Simulation summary

r²SCAN run on Ni2ScSi3 (I4/mmm) (remark: metallic, and in good metals electrons carry most of the heat) finished: PBEsol Wiedemann-Franz electronic thermal conductivity κel at 300 K = 30.00 W/m·K, Debye velocity vD = 4.60 km s⁻¹, max. P-wave velocity VP over all directions = 7.68 km s⁻¹, slowest speed of sound in any crystal direction = 3.67 km s⁻¹, polycrystalline acoustic impedance = 35.7 MRayl, amorphous limit of the lattice thermal conductivity at 300 K from the Cahill model = 1.20 W/m·K